{"formula": "CoCsPO4", "sg": "P21/c", "xc": "r2SCAN+U", "number of 5p electrons per cesium atom in filled states": 6.0, "normalized first moment of the occupied Cs 5p projected density of states about the VBM [eV]": -7.02, "number of 3d electrons per cobalt atom in filled states": 7.2, "normalized first moment of the occupied Co 3d projected density of states about the VBM [eV]": -2.49, "number of 3p electrons per phosphorus atom in filled states": 1.1, "normalized first moment of the occupied P 3p projected density of states about the VBM [eV]": -5.64}
{"formula": "AlInMgO4", "sg": "P4122", "xc": "DFT-r2SCAN", "number of 2p electrons per oxygen atom in filled states": 5.2, "normalized first moment of the occupied O 2p projected density of states about the VBM [eV]": -2.23}
{"formula": "PbCdYb", "sg": "P-62m", "xc": "DFT-r2SCAN", "number of 6s electrons per lead atom in filled states": 1.5, "normalized first moment of the occupied Pb 6s projected density of states about EF [eV]": -9.28, "number of 6p electrons per lead atom in filled states": 3.4, "normalized first moment of the occupied Pb 6p projected density of states about EF [eV]": -2.55}
{"formula": "C7H8N2O2", "sg": "Cc", "xc": "r2SCAN+rVV10", "number of 2p electrons per nitrogen atom in filled states": 2.9, "normalized first moment of the occupied N 2p projected density of states about the VBM [eV]": -6.55}
{"formula": "ReLaK2O6", "sg": "Fm-3m", "xc": "DFT-r2SCAN", "number of 5d electrons per rhenium atom in filled states": 3.7, "normalized first moment of the occupied Re 5d projected density of states about the VBM [eV]": -4.64, "number of 2p electrons per oxygen atom in filled states": 4.8, "normalized first moment of the occupied O 2p projected density of states about the VBM [eV]": -1.94}
{"formula": "ScZrPd2Sn2", "sg": "R3m", "xc": "DFT-r2SCAN", "number of 5s electrons per tin atom in filled states": 1.4, "normalized first moment of the occupied Sn 5s projected density of states about EF [eV]": -7.23, "number of 5p electrons per tin atom in filled states": 3.1, "normalized first moment of the occupied Sn 5p projected density of states about EF [eV]": -2.09}
{"formula": "C10H4O4Pb", "sg": "P-1", "xc": "r2SCAN+rVV10", "number of 2p electrons per carbon atom in filled states": 2.6, "normalized first moment of the occupied C 2p projected density of states about the VBM [eV]": -4.66, "number of 2p electrons per oxygen atom in filled states": 4.7, "normalized first moment of the occupied O 2p projected density of states about the VBM [eV]": -3.21}
{"formula": "Ga2Sc5As2", "sg": "Cmce", "xc": "DFT-r2SCAN", "number of 4s electrons per arsenic atom in filled states": 1.6, "normalized first moment of the occupied As 4s projected density of states about EF [eV]": -11.37, "number of 4p electrons per arsenic atom in filled states": 4.1, "normalized first moment of the occupied As 4p projected density of states about EF [eV]": -3.34}
{"formula": "TiS", "sg": "I41md", "xc": "DFT-r2SCAN", "number of 3d electrons per titanium atom in filled states": 3.0, "normalized first moment of the occupied Ti 3d projected density of states about EF [eV]": -2.66, "number of 3p electrons per sulfur atom in filled states": 4.6, "normalized first moment of the occupied S 3p projected density of states about EF [eV]": -5.42}
{"formula": "AgPuP2O8", "sg": "P-1", "xc": "r2SCAN+U", "number of 3p electrons per phosphorus atom in filled states": 1.0, "normalized first moment of the occupied P 3p projected density of states about the VBM [eV]": -5.46, "number of 2p electrons per oxygen atom in filled states": 4.9, "normalized first moment of the occupied O 2p projected density of states about the VBM [eV]": -3.27}
{"formula": "Fe2Ti3SnP6O24", "sg": "P1", "xc": "r2SCAN+U", "number of 5p electrons per tin atom in filled states": 0.9, "normalized first moment of the occupied Sn 5p projected density of states about the VBM [eV]": -8.57, "number of 3p electrons per phosphorus atom in filled states": 1.0, "normalized first moment of the occupied P 3p projected density of states about the VBM [eV]": -7.84, "number of 2p electrons per oxygen atom in filled states": 5.0, "normalized first moment of the occupied O 2p projected density of states about the VBM [eV]": -5.57}
{"formula": "Be2BiRbF8", "sg": "R32", "xc": "DFT-r2SCAN", "number of 2p electrons per fluorine atom in filled states": 5.6, "normalized first moment of the occupied F 2p projected density of states about the VBM [eV]": -2.20}
{"formula": "PbMgRbCs", "sg": "P21/m", "xc": "DFT-r2SCAN", "number of 6p electrons per lead atom in filled states": 4.0, "normalized first moment of the occupied Pb 6p projected density of states about the VBM [eV]": -0.69}
{"formula": "Bi4RhTe", "sg": "C2/c", "xc": "r2SCAN+rVV10", "number of 4d electrons per rhodium atom in filled states": 8.4, "normalized first moment of the occupied Rh 4d projected density of states about EF [eV]": -2.89, "number of 6s electrons per bismuth atom in filled states": 1.9, "normalized first moment of the occupied Bi 6s projected density of states about EF [eV]": -11.04, "number of 6p electrons per bismuth atom in filled states": 2.9, "normalized first moment of the occupied Bi 6p projected density of states about EF [eV]": -3.25}
{"formula": "Ca2PaN3", "sg": "Immm", "xc": "DFT-r2SCAN", "number of 6d electrons per protactinium atom in filled states": 2.1, "normalized first moment of the occupied Pa 6d projected density of states about the VBM [eV]": -2.37, "number of 5f electrons per protactinium atom in filled states": 1.6, "normalized first moment of the occupied Pa 5f projected density of states about the VBM [eV]": -1.28, "number of 2p electrons per nitrogen atom in filled states": 4.3, "normalized first moment of the occupied N 2p projected density of states about the VBM [eV]": -1.57}
{"formula": "CoDy2Si2", "sg": "C2/m", "xc": "DFT-r2SCAN", "number of 5d electrons per dysprosium atom in filled states": 2.2, "normalized first moment of the occupied Dy 5d projected density of states about EF [eV]": -2.31, "number of 3d electrons per cobalt atom in filled states": 7.9, "normalized first moment of the occupied Co 3d projected density of states about EF [eV]": -1.90, "number of 3p electrons per silicon atom in filled states": 3.0, "normalized first moment of the occupied Si 3p projected density of states about EF [eV]": -2.79}
{"formula": "AgC4NH3I", "sg": "P-1", "xc": "r2SCAN+rVV10", "number of 4d electrons per silver atom in filled states": 9.9, "normalized first moment of the occupied Ag 4d projected density of states about the VBM [eV]": -2.68, "number of 2p electrons per carbon atom in filled states": 2.6, "normalized first moment of the occupied C 2p projected density of states about the VBM [eV]": -5.71, "number of 2p electrons per nitrogen atom in filled states": 3.3, "normalized first moment of the occupied N 2p projected density of states about the VBM [eV]": -4.75}
{"formula": "YAuAl3", "sg": "I4mm", "xc": "DFT-r2SCAN", "number of 4d electrons per yttrium atom in filled states": 2.1, "normalized first moment of the occupied Y 4d projected density of states about EF [eV]": -2.30, "number of 5d electrons per gold atom in filled states": 9.5, "normalized first moment of the occupied Au 5d projected density of states about EF [eV]": -5.99, "number of 3p electrons per aluminum atom in filled states": 2.3, "normalized first moment of the occupied Al 3p projected density of states about EF [eV]": -3.52}
{"formula": "RhMn3Li3S8", "sg": "R-3m", "xc": "DFT-r2SCAN", "number of 3d electrons per manganese atom in filled states": 5.2, "normalized first moment of the occupied Mn 3d projected density of states about EF [eV]": -3.60, "number of 4d electrons per rhodium atom in filled states": 7.8, "normalized first moment of the occupied Rh 4d projected density of states about EF [eV]": -2.74, "number of 3p electrons per sulfur atom in filled states": 4.8, "normalized first moment of the occupied S 3p projected density of states about EF [eV]": -3.41}
{"formula": "YLa3Se6", "sg": "Pnnm", "xc": "r2SCAN+rVV10", "number of 5d electrons per lanthanum atom in filled states": 1.8, "number of 4f electrons per lanthanum atom in filled states": 0.2, "normalized first moment of the occupied La 4f projected density of states about the VBM [eV]": -1.60, "number of 4d electrons per yttrium atom in filled states": 1.8, "number of 4p electrons per selenium atom in filled states": 4.7, "normalized first moment of the occupied Se 4p projected density of states about the VBM [eV]": -2.17}
{"formula": "Sn4Co4ScGe2", "sg": "I-42m", "xc": "DFT-r2SCAN", "number of 5p electrons per tin atom in filled states": 2.7, "normalized first moment of the occupied Sn 5p projected density of states about EF [eV]": -4.03, "number of 4s electrons per germanium atom in filled states": 1.5, "normalized first moment of the occupied Ge 4s projected density of states about EF [eV]": -9.32, "number of 4p electrons per germanium atom in filled states": 2.9, "normalized first moment of the occupied Ge 4p projected density of states about EF [eV]": -4.11}
{"formula": "GaMg2AgSe4", "sg": "I-42m", "xc": "r2SCAN+rVV10", "number of 4d electrons per silver atom in filled states": 9.9, "normalized first moment of the occupied Ag 4d projected density of states about the VBM [eV]": -2.64, "number of 4s electrons per gallium atom in filled states": 1.0, "normalized first moment of the occupied Ga 4s projected density of states about the VBM [eV]": -7.28, "number of 4p electrons per gallium atom in filled states": 1.7, "number of 4p electrons per selenium atom in filled states": 5.0}
{"formula": "Sn2Pd2Rh4B", "sg": "I4/mmm", "xc": "DFT-r2SCAN", "number of 5p electrons per tin atom in filled states": 2.4, "normalized first moment of the occupied Sn 5p projected density of states about EF [eV]": -4.15, "number of 2p electrons per boron atom in filled states": 2.3, "normalized first moment of the occupied B 2p projected density of states about EF [eV]": -5.12}
{"formula": "TaCuTe3", "sg": "Pnma", "xc": "r2SCAN+rVV10", "number of 5p electrons per tellurium atom in filled states": 4.3, "normalized first moment of the occupied Te 5p projected density of states about EF [eV]": -3.24}